Computed values

Calculations on tetragonal Ag15 In4 Zn1 (P4/mmm, no. 123) with r2SCAN meta-GGA yield a volume of 18 Å³/atom.

With r2SCAN+U+rVV10, we obtain for CsTl2MnCl5 (I4/mcm) a volume of 29 Å³/atom.

With r2SCAN meta-GGA, we obtain for Sc6SiP2Se3 (C2/m) a volume of 20 Å³/atom.

With r2SCAN+rVV10, we obtain for hexagonal As1 Ba1 (P-6m2, no. 187) a volume of 36 Å³/atom.

Calculations on orthorhombic Dy3 Zn11 (Immm, no. 71) with r2SCAN meta-GGA yield a volume of 17 Å³/atom.

With r2SCAN meta-GGA, we obtain for orthorhombic As1 Pd1 Sc1 (Pnma, no. 62) a volume of 17 Å³/atom.

With r2SCAN meta-GGA, we obtain for La5CuZn4 (P4/mmm) a volume of 26 Å³/atom.

With r2SCAN meta-GGA, we obtain for tetragonal Au4 Ge3 La2 Mg1 (P-4m2, no. 115) a volume of 21 Å³/atom.

Calculations on tetragonal Ir4 Sn1 Y5 (P4/mmm, no. 123) with r2SCAN meta-GGA yield a volume of 21 Å³/atom.

With r2SCAN+rVV10, we obtain for monoclinic Li3 Te4 U1 (P2/c, no. 13) a volume of 27 Å³/atom.

Calculations on Mg8RhIn2 (Immm) with r2SCAN meta-GGA yield a volume of 21 Å³/atom.

With r2SCAN meta-GGA, we obtain for tetragonal Sc3 Zn2 (P4/mmm, no. 123) a volume of 20 Å³/atom.

Calculations on ScTa5C5 (C2/m) with r2SCAN meta-GGA yield a volume of 12 Å³/atom.

With r2SCAN meta-GGA, we obtain for V6CrRu (Cmmm) a volume of 13 Å³/atom.

With r2SCAN+U, we obtain for MgGaCrO4 (P4122) a volume of 10 Å³/atom.

With r2SCAN meta-GGA, we obtain for Li2BeB2O5 (C2/c) a volume of 9 Å³/atom.

Calculations on orthorhombic Al1 Co2 (Cmcm, no. 63) with r2SCAN meta-GGA yield a volume of 11 Å³/atom.

Calculations on triclinic C16H15NO4 (P-1, no. 2) with r2SCAN+rVV10 yield a volume of 9 Å³/atom.

With r2SCAN+U, we obtain for triclinic Bi1 Mn1 O5 V1 (P-1, no. 2) a volume of 14 Å³/atom.

Calculations on monoclinic Li1 Rb1 Te3 Ti1 (P21/m, no. 11) with r2SCAN+rVV10 yield a volume of 30 Å³/atom.

Calculations on hexagonal Ga4 Ge2 Y3 (P-62m, no. 189) with r2SCAN meta-GGA yield a volume of 20 Å³/atom.

With r2SCAN meta-GGA, we obtain for hexagonal Al3 Ir1 Pd2 Sc3 (P-62m, no. 189) a volume of 18 Å³/atom.

With r2SCAN+rVV10, we obtain for Rb3PrSm2Se6 (C2/m) a volume of 32 Å³/atom.

With r2SCAN meta-GGA, we obtain for Sc2MgAg (P4/mmm) a volume of 21 Å³/atom.